Relaxed structures from a DFT study of these cases:
- the As-C pair (As on Si's site and C off-centre on a vacant Ni site) in NiSi (Pnma); MnP type structure, 96-site supercell
- As on Si's site in NiSi (Pnma); MnP type structure, 96-site supercell
- C off-centre on a vacant Ni site in NiSi (Pnma); MnP type structure, 96-site supercell

They can include metastable forms, forms that only their symmetry keeps from distorting, and reference structures, such as a clean host or a free molecule. Many lattices were held, and may come from another functional. Learned potentials proposed many of the starting structures, and made any amorphous part.

A supercell with As in place of Si and C in place of Ni (1 As, 1 C, 47 Ni and 47 Si atoms), relaxed in r2SCAN:
96
Lattice="0 0 -11.1399 0 -10.0301 -5.5699 -10.2255 0 -5.5699" pbc="T T T"
Ni -10.143 -9.165 -21.185
Si -9.296 -9.193 -19.004
Si -9.306 -5.847 -19.037
Ni -7.717 -7.517 -18.431
Ni -5.169 -7.493 -17.752
Si -6.761 -9.198 -17.166
Si -6.774 -5.849 -17.178
Si -8.628 -7.571 -16.222
Si -3.47 -7.521 -16.249
Si -8.56 -4.192 -16.245
Si -8.501 -0.83 -16.168
Ni -5.038 -9.22 -15.695
Ni -10.173 -5.858 -15.659
Ni -5.087 -5.853 -15.667
Ni -10.135 -2.531 -15.607
Ni -7.644 -9.209 -14.969
Ni -2.499 -9.221 -15.016
Ni -7.629 -5.887 -14.983
Ni -2.509 -5.846 -14.988
Ni -7.611 -2.534 -14.955
Si -6.022 -7.556 -14.418
Si -0.901 -7.514 -14.389
Si -6.046 -4.198 -14.384
Si -6.051 -0.812 -14.425
Si -4.187 -9.207 -13.487
Si -9.309 -5.864 -13.465
Si -4.198 -5.851 -13.478
As -4.185 -2.538 -13.47
Si -9.303 -9.216 -13.442
Si -9.3 -2.508 -13.428
Ni -7.705 -7.532 -12.884
Ni -2.593 -7.519 -12.915
Ni -7.726 -4.182 -12.857
Ni -2.566 -4.192 -12.851
Ni -7.696 -0.843 -12.863
C -1.862 -0.851 -12.332
Ni -5.159 -7.519 -12.231
Ni -0.044 -7.522 -12.191
Ni -5.183 -4.218 -12.168
Ni -0.02 -4.175 -12.192
Ni -5.16 -0.817 -12.226
Si -6.737 -9.181 -11.602
Si -1.653 -9.172 -11.608
Si -6.772 -5.854 -11.611
Si -1.624 -5.861 -11.611
Si -1.557 -2.552 -11.562
Si -6.781 -2.509 -11.57
Si -3.372 -0.832 -10.856
Si -8.56 -7.511 -10.683
Si -3.493 -7.46 -10.745
Si -3.467 -4.18 -10.665
Si -8.597 -0.834 -10.668
Si -8.632 -4.138 -10.643
Ni -5.061 -9.184 -10.098
Ni -10.175 -5.855 -10.093
Ni -5.087 -5.836 -10.1
Ni -5.043 -2.486 -10.114
Ni -0.038 -9.322 -9.995
Ni -2.562 -9.059 -9.47
Ni -7.609 -9.156 -9.387
Ni -2.508 -5.86 -9.416
Ni -7.622 -5.83 -9.413
Ni -7.655 -2.492 -9.388
Ni -2.497 -2.474 -9.44
Si -6.022 -7.508 -8.81
Si -0.906 -7.546 -8.823
Si -0.898 -4.191 -8.823
Si -6.029 -4.147 -8.841
Si -6.015 -0.837 -8.818
Si -0.891 -0.831 -8.813
Si -4.212 -9.149 -7.909
Si -4.193 -5.861 -7.91
Si -9.311 -2.48 -7.863
Si -4.189 -2.496 -7.912
Ni -2.59 -4.185 -7.351
Ni -2.592 -7.547 -7.295
Ni -7.711 -4.17 -7.311
Ni -7.691 -0.834 -7.286
Ni -2.594 -0.832 -7.298
Ni -5.16 -4.193 -6.658
Ni -0.025 -7.533 -6.622
Ni -0.043 -4.188 -6.621
Ni -5.135 -0.832 -6.611
Ni -0.063 -0.831 -6.605
Ni -10.106 -0.828 -6.525
Si -1.631 -5.858 -6.053
Si -1.641 -2.525 -6.055
Si -1.573 -9.162 -6.009
Si -6.741 -2.52 -6.037
Si -3.481 -4.249 -5.19
Si -3.443 -0.826 -5.073
Ni -5.076 -2.518 -4.543
Ni -0.039 -2.372 -4.418
Ni -2.54 -2.636 -3.932
Si -0.892 -4.168 -3.261
Si -1.447 -0.825 -3.043

A supercell with As in place of Si and C in place of Ni (1 As, 1 C, 47 Ni and 47 Si atoms), relaxed in r2SCAN:
96
Lattice="0 0 -11.1399 0 -10.0301 -5.5699 -10.2255 0 -5.5699" pbc="T T T"
Ni -10.173 -9.178 -21.194
Si -9.305 -9.225 -19.009
Si -9.306 -5.865 -19.041
Ni -7.708 -7.545 -18.44
Ni -5.158 -7.513 -17.761
Si -6.71 -9.229 -17.197
Si -6.778 -5.857 -17.178
Si -8.562 -7.522 -16.246
Si -3.476 -7.517 -16.233
Si -8.59 -4.194 -16.247
Si -8.59 -0.821 -16.247
Ni -10.163 -9.168 -15.67
Ni -5.06 -9.181 -15.658
Ni -5.085 -5.842 -15.663
Ni -10.181 -2.508 -15.659
Ni -10.173 -5.867 -15.624
Ni -7.614 -9.185 -14.991
Ni -7.629 -5.847 -14.972
Ni -2.513 -5.828 -14.989
Ni -7.635 -2.508 -14.992
Ni -2.51 -9.191 -14.942
Si -6.026 -7.514 -14.386
Si -0.913 -7.51 -14.373
Si -6.043 -4.175 -14.416
Si -6.043 -0.84 -14.416
As -3.585 -2.508 -13.669
Si -9.306 -9.18 -13.471
Si -4.206 -9.188 -13.47
Si -4.203 -5.856 -13.46
Si -9.314 -2.508 -13.457
Si -9.305 -5.82 -13.439
Ni -7.708 -7.5 -12.871
Ni -2.596 -7.53 -12.867
Ni -7.688 -4.16 -12.88
Ni -7.688 -0.855 -12.88
Ni -2.534 -4.338 -12.803
Ni -2.534 -0.677 -12.803
Ni -5.158 -7.533 -12.191
Ni -0.021 -7.538 -12.184
Ni -0.035 -4.193 -12.181
Ni -5.108 -4.127 -12.246
Ni -5.108 -0.889 -12.246
Si -6.778 -9.188 -11.608
Si -1.637 -9.201 -11.603
Si -6.71 -5.816 -11.627
Si -6.734 -2.508 -11.604
Si -1.626 -2.508 -11.623
Si -1.615 -5.924 -11.538
Si -8.562 -7.523 -10.676
Si -3.476 -7.528 -10.663
Si -8.567 -4.179 -10.684
Si -3.455 -4.199 -10.667
Si -8.567 -0.836 -10.684
Si -3.455 -0.816 -10.667
Ni -5.085 -9.203 -10.093
Ni -10.163 -5.877 -10.1
Ni -5.06 -5.864 -10.088
Ni -5.042 -2.508 -10.113
Ni -10.181 -2.508 -10.047
Ni -7.629 -9.198 -9.402
Ni -2.513 -9.217 -9.419
Ni -7.614 -5.86 -9.421
Ni -2.51 -5.854 -9.372
Ni -7.641 -2.508 -9.413
Ni -2.506 -2.508 -9.408
Si -6.04 -4.181 -8.856
Si -6.04 -0.834 -8.856
Si -6.026 -7.531 -8.816
Si -0.913 -7.535 -8.803
Si -0.911 -4.171 -8.8
Si -0.911 -0.844 -8.8
Si -4.203 -9.189 -7.89
Si -4.206 -5.857 -7.9
Si -9.336 -2.508 -7.887
Si -4.218 -2.508 -7.903
Ni -2.596 -7.515 -7.297
Ni -7.732 -4.199 -7.329
Ni -2.603 -4.153 -7.279
Ni -2.603 -0.862 -7.279
Ni -7.732 -0.816 -7.329
Ni -5.197 -4.211 -6.679
Ni -5.197 -0.804 -6.679
Ni -0.021 -7.507 -6.614
Ni -0.063 -4.158 -6.589
Ni -0.063 -0.857 -6.589
Si -6.829 -2.508 -6.118
Si -1.615 -9.121 -5.968
Si -1.637 -5.844 -6.033
Si -1.709 -2.508 -5.87
Si -3.537 -4.233 -5.162
Si -3.537 -0.782 -5.162
Ni -5.233 -2.508 -4.622
C -3.233 -2.508 -4.468
Si -0.888 -4.221 -3.236
Si -0.888 -0.794 -3.236
Ni -0.035 -0.822 -1.041

A supercell with As in place of Si and C in place of Ni (1 As, 1 C, 47 Ni and 47 Si atoms), relaxed in r2SCAN:
96
Lattice="0 0 -11.1399 0 -10.0301 -5.5699 -10.2255 0 -5.5699" pbc="T T T"
Ni -10.172 -9.179 -21.215
Si -9.268 -9.234 -19.006
Si -9.334 -5.86 -19.027
Ni -7.715 -7.525 -18.447
Ni -5.16 -7.52 -17.772
Si -6.76 -9.214 -17.181
Si -6.767 -5.857 -17.178
Si -8.585 -7.539 -16.261
Si -3.48 -7.531 -16.26
Si -8.599 -4.186 -16.212
Si -8.599 -0.829 -16.212
Ni -10.185 -9.2 -15.667
Ni -5.075 -5.84 -15.7
Ni -5.076 -9.218 -15.65
Ni -10.172 -5.866 -15.645
Ni -10.193 -2.508 -15.645
Ni -7.643 -9.196 -14.975
Ni -2.499 -9.166 -14.964
Ni -7.631 -5.877 -14.982
Ni -2.512 -5.858 -15.013
Ni -7.606 -2.508 -14.957
Si -6.032 -7.524 -14.407
Si -0.898 -7.515 -14.39
Si -6.061 -4.221 -14.407
Si -6.061 -0.794 -14.407
Si -9.334 -9.185 -13.458
Si -4.2 -9.197 -13.464
Si -4.187 -5.918 -13.528
Si -9.304 -2.508 -13.456
Si -9.268 -5.811 -13.437
As -4.181 -2.508 -13.418
Ni -7.715 -7.52 -12.877
Ni -2.583 -7.534 -12.883
Ni -2.584 -4.226 -12.866
Ni -2.584 -0.789 -12.866
Ni -7.636 -4.043 -12.77
Ni -7.636 -0.972 -12.77
Ni -5.16 -7.525 -12.202
Ni -0.044 -7.547 -12.197
Ni -5.123 -4.317 -12.242
Ni -0.064 -4.199 -12.167
Ni -5.123 -0.698 -12.242
Si -6.767 -9.188 -11.608
Si -1.641 -9.224 -11.63
Si -1.639 -5.874 -11.584
Si -6.76 -5.831 -11.611
Si -1.657 -2.508 -11.593
Si -6.28 -2.508 -11.359
Si -8.585 -7.506 -10.691
Si -3.48 -7.514 -10.69
Si -3.46 -4.217 -10.672
Si -3.46 -0.798 -10.672
Si -8.589 -4.161 -10.646
Si -8.589 -0.854 -10.646
Ni -5.075 -9.205 -10.13
Ni -10.185 -5.845 -10.098
Ni -5.076 -5.827 -10.08
Ni -10.201 -2.508 -10.072
C -5.806 -2.508 -9.529
Ni -7.631 -9.168 -9.412
Ni -2.512 -9.187 -9.444
Ni -2.499 -5.879 -9.394
Ni -7.643 -5.849 -9.405
Ni -2.514 -2.508 -9.44
Ni -7.786 -2.508 -9.307
Si -6.032 -7.521 -8.837
Si -0.898 -7.53 -8.82
Si -6.1 -4.224 -8.784
Si -0.897 -4.184 -8.81
Si -6.1 -0.791 -8.784
Si -0.897 -0.831 -8.81
Si -4.296 -2.508 -8.093
Si -4.187 -9.127 -7.958
Si -4.2 -5.848 -7.895
Si -9.398 -2.508 -7.815
Ni -2.583 -7.512 -7.313
Ni -7.754 -4.203 -7.255
Ni -2.625 -4.162 -7.347
Ni -2.625 -0.853 -7.347
Ni -7.754 -0.812 -7.255
Ni -5.168 -4.147 -6.662
Ni -5.168 -0.869 -6.662
Ni -0.044 -7.498 -6.627
Ni -0.014 -4.168 -6.613
Ni -0.014 -0.847 -6.613
Si -1.641 -5.821 -6.06
Si -1.641 -2.508 -6.06
Si -1.639 -9.171 -6.014
Si -6.78 -2.508 -6.027
Si -3.47 -4.172 -5.154
Si -3.47 -0.843 -5.154
Ni -5.085 -2.508 -4.524
Ni -2.505 -2.508 -3.866
Si -0.921 -4.201 -3.248
Si -0.921 -0.814 -3.248
Ni -0.064 -0.816 -1.027

A supercell with As in place of Si and C in place of Ni (1 As, 1 C, 47 Ni and 47 Si atoms), relaxed in r2SCAN:
96
Lattice="0 0 -11.1399 0 -10.0301 -5.5699 -10.2255 0 -5.5699" pbc="T T T"
Ni -10.174 -9.168 -21.236
Si -9.317 -9.164 -19.047
Si -9.302 -5.867 -19.049
Ni -7.701 -7.544 -18.435
Ni -5.133 -7.515 -17.756
Si -6.745 -5.853 -17.192
Si -6.669 -9.156 -17.148
Si -8.578 -7.535 -16.259
Si -8.605 -4.257 -16.316
Si -3.444 -7.507 -16.238
Si -8.575 -0.828 -16.185
Ni -10.148 -9.217 -15.696
Ni -10.198 -5.877 -15.672
Ni -5.063 -5.837 -15.66
Ni -10.171 -2.527 -15.663
Ni -5.024 -9.167 -15.61
Ni -7.611 -9.227 -15.02
Ni -7.63 -5.869 -14.992
Ni -2.511 -5.818 -14.98
Ni -7.692 -2.649 -15.046
Ni -2.481 -9.161 -14.945
Si -6.01 -7.517 -14.394
Si -0.911 -7.5 -14.376
Si -6.061 -4.18 -14.421
Si -6.69 -0.82 -14.2
Si -9.299 -9.203 -13.487
Si -4.201 -5.855 -13.467
Si -9.306 -5.84 -13.48
Si -9.32 -2.533 -13.474
Si -4.182 -9.194 -13.432
As -4.18 -2.47 -13.443
Ni -7.704 -7.52 -12.919
Ni -2.607 -7.516 -12.859
Ni -7.706 -4.155 -12.862
Ni -2.58 -4.192 -12.869
Ni -2.55 -0.801 -12.834
C -6.96 -0.84 -12.333
Ni -5.161 -7.529 -12.189
Ni -0.055 -7.508 -12.185
Ni -5.145 -4.191 -12.18
Ni -0.043 -4.191 -12.232
Ni -4.976 -0.8 -12.047
Si -6.768 -9.174 -11.604
Si -1.657 -9.195 -11.589
Si -1.658 -5.859 -11.602
Si -6.739 -5.848 -11.623
Si -6.685 -2.546 -11.561
Si -1.612 -2.52 -11.59
Si -8.482 -0.832 -10.887
Si -8.605 -7.445 -10.759
Si -8.577 -4.178 -10.673
Si -3.443 -4.192 -10.661
Si -3.523 -7.577 -10.644
Si -3.372 -0.832 -10.565
Ni -5.062 -5.858 -10.09
Ni -10.196 -5.833 -10.102
Ni -10.146 -2.481 -10.124
Ni -5.171 -9.371 -9.964
Ni -5.028 -2.536 -10.033
Ni -7.69 -9.029 -9.476
Ni -2.538 -9.216 -9.393
Ni -7.616 -5.862 -9.42
Ni -2.51 -5.882 -9.41
Ni -7.616 -2.469 -9.444
Ni -2.48 -2.537 -9.376
Si -6.011 -7.551 -8.826
Si -0.915 -7.562 -8.845
Si -6.016 -4.188 -8.821
Si -0.904 -4.2 -8.812
Si -6.007 -0.836 -8.811
Si -0.882 -0.832 -8.83
Si -4.191 -9.197 -7.858
Si -4.196 -5.856 -7.899
Si -9.304 -2.494 -7.916
Si -4.18 -2.507 -7.86
Ni -2.592 -7.527 -7.308
Ni -7.708 -4.185 -7.348
Ni -2.602 -4.193 -7.303
Ni -7.712 -0.832 -7.289
Ni -2.578 -0.829 -7.305
Ni -0.048 -7.509 -6.663
Ni -0.039 -0.83 -6.664
Ni -5.163 -4.18 -6.622
Ni -0.048 -4.198 -6.615
Ni -5.184 -0.834 -6.608
Si -1.618 -9.165 -6.019
Si -1.655 -5.85 -6.038
Si -6.777 -2.527 -6.043
Si -1.645 -2.506 -6.041
Si -3.501 -4.142 -5.11
Si -3.481 -0.833 -5.122
Ni -5.182 -2.358 -4.435
Ni -2.507 -2.499 -3.866
Si -0.901 -4.151 -3.275
Si -0.893 -0.828 -3.253
Ni -0.017 -0.835 -1.041

A supercell with As in place of Si and C in place of Ni (1 As, 1 C, 47 Ni and 47 Si atoms), relaxed in r2SCAN:
96
Lattice="0 0 -11.1399 0 -10.0301 -5.5699 -10.2255 0 -5.5699" pbc="T T T"
Ni -10.169 -9.172 -21.235
Si -9.314 -9.179 -19.039
Si -9.311 -5.818 -19.003
Ni -7.712 -7.494 -18.439
Ni -5.165 -7.508 -17.759
Si -6.781 -9.185 -17.18
Si -6.708 -5.8 -17.201
Si -8.569 -4.184 -16.255
Si -8.569 -0.832 -16.255
Si -8.569 -7.528 -16.248
Si -3.488 -7.521 -16.225
Ni -5.094 -9.198 -15.663
Ni -10.169 -5.873 -15.665
Ni -5.064 -5.841 -15.657
Ni -10.179 -9.176 -15.619
Ni -10.175 -2.508 -15.612
Ni -7.63 -9.199 -14.97
Ni -2.521 -9.213 -14.983
Ni -7.627 -5.876 -14.989
Ni -7.643 -2.508 -14.978
Ni -2.52 -5.852 -14.93
Si -6.026 -7.53 -14.384
Si -0.921 -7.535 -14.368
Si -6.083 -4.201 -14.435
Si -6.083 -0.814 -14.435
Si -4.211 -9.222 -13.458
Si -9.314 -5.866 -13.469
Si -4.219 -5.874 -13.458
Si -9.346 -2.508 -13.453
As -4.187 -2.508 -13.463
Si -9.311 -9.227 -13.433
Ni -7.712 -7.551 -12.869
Ni -2.606 -7.533 -12.861
Ni -7.743 -4.193 -12.89
Ni -7.743 -0.822 -12.89
Ni -2.59 -4.191 -12.819
Ni -2.59 -0.824 -12.819
Ni -5.165 -7.538 -12.189
Ni -0.027 -7.509 -12.18
Ni -5.213 -4.223 -12.225
Ni -0.071 -4.153 -12.153
Ni -5.213 -0.792 -12.225
Si -6.708 -9.245 -11.631
Si -6.781 -5.86 -11.61
Si -1.641 -5.866 -11.591
Si -6.859 -2.508 -11.647
Si -1.623 -9.126 -11.53
Si -1.733 -2.508 -11.387
Si -8.569 -7.517 -10.678
Si -3.488 -7.524 -10.655
Si -8.608 -4.196 -10.669
Si -3.544 -4.228 -10.696
Si -8.608 -0.82 -10.669
Si -3.544 -0.787 -10.696
Ni -5.23 -2.508 -10.174
Ni -5.064 -9.204 -10.087
Ni -5.094 -5.847 -10.093
Ni -10.204 -2.508 -10.099
Ni -10.179 -5.869 -10.049
C -3.244 -2.508 -9.965
Ni -7.627 -9.169 -9.419
Ni -2.52 -9.193 -9.36
Ni -7.63 -5.846 -9.4
Ni -2.521 -5.833 -9.414
Ni -7.651 -2.508 -9.413
Si -6.026 -7.515 -8.814
Si -0.921 -7.51 -8.798
Si -6.036 -4.159 -8.843
Si -0.903 -4.211 -8.807
Si -6.036 -0.856 -8.843
Si -0.903 -0.804 -8.807
Si -3.612 -2.508 -8.104
Si -4.219 -9.171 -7.888
Si -4.211 -5.823 -7.888
Si -9.329 -2.508 -7.887
Ni -2.606 -7.512 -7.291
Ni -7.691 -4.163 -7.312
Ni -7.691 -0.852 -7.312
Ni -2.544 -4.325 -7.249
Ni -2.544 -0.69 -7.249
Ni -5.067 -4.03 -6.73
Ni -5.067 -0.985 -6.73
Ni -0.027 -7.537 -6.61
Ni -0.047 -4.2 -6.612
Ni -0.047 -0.815 -6.612
Si -1.645 -2.508 -6.114
Si -1.641 -9.179 -6.021
Si -1.623 -5.919 -5.96
Si -6.747 -2.508 -6.038
Si -3.448 -4.205 -5.127
Si -3.448 -0.81 -5.127
Ni -5.055 -2.508 -4.55
Ni -2.49 -2.508 -3.889
Si -0.912 -4.178 -3.226
Si -0.912 -0.838 -3.226
Ni -0.071 -0.862 -1.013
